Calculated properties

Pt4In (Imma), (001) surface, 20.8 Å film
functional: PET-OMat-S (machine-learned potential)
γ_surf: 1.4 J/m²